Computed values

Q: What does DFT-r2SCAN give for CaAg₂In₅ (Immm, orthorhombic)?
A: The lattice parameter a is 4.349 angstrom, the unit-cell edge length b is 8.266 angstrom and the cell length c is 10.88 angstrom.

Q: What does DFT-r2SCAN give for a La-on-Ca substitution (La_{Ca}) (next to 8 Ge and 4 Pt) in Ca₂PtGe₃ (P6/mmm, hexagonal) (substituted fraction x = 1/8)?
A: The lattice parameter a is 8.473 angstrom, the cell length c is 4.259 angstrom, the ⟨d⟩ from the doped site to its 12 NNs is 3.257 angstrom and the volume change per atom is 1.068 %.

Q: What does DFT-r2SCAN give for Ta2Si (I4/mcm)?
A: The lattice parameter a is 6.166 angstrom and the cell length c is 5.053 angstrom.
Experimentally, it has a = 6.157, c = 5.04 Å (CuAl2 type).

Q: What does DFT-r2SCAN give for Au₄CuSn₃ (P6̄m2, hexagonal)?
A: The lattice parameter a is 4.194 angstrom and the cell length c is 11.28 angstrom.

Task: estimate the DFT-r2SCAN result for Li substituting for Zn (site 1 of 4) in Cd4Zn4S7Te (Pm) (1 in 8).
Answer: lattice parameter a 9.745 angstrom, unit-cell edge length b 3.941 angstrom, cell length c 9.721 angstrom, ⟨d⟩ from the doped site to its 4 NNs 2.409 angstrom and volume change per atom -0.281 %

Task: estimate the r²SCAN+D3(BJ) result for BiIn2SbTe6 (Pm).
Answer: lattice parameter a 7.436 angstrom, unit-cell edge length b 4.298 angstrom, cell length c 10.52 angstrom, ρ_calc 6.743 g/cc, mean nearest-neighbour distance 2.965 angstrom and cell angle beta (conventional cell) 103.8 deg

Q: What does DFT-r2SCAN give for Rb2LiAlH6 (P-3m1)?
A: The lattice parameter a is 5.873 angstrom and the cell length c is 4.870 angstrom.

Q: What does DFT-r2SCAN give for a Ba-on-La substitution (Ba_{La}) (site 1 of 2) in LaZnSn (P6₃/mmc, hexagonal) (substituted fraction x = 1/12)?
A: The lattice parameter a is 4.591 angstrom, the cell length c is 17.55 angstrom, the ⟨d⟩ from the doped site to its 12 NNs is 3.646 angstrom and the volume change per atom is 1.489 %.